* CsLi6TaO6 [R-3m, no. 166]: HSE theoretical min. direct gap 6.35 eV, bandgap calculated with spin–orbit coupling (SOC) 5.94 eV, theoretical minimum direct band gap with spin-orbit coupling 6.21 eV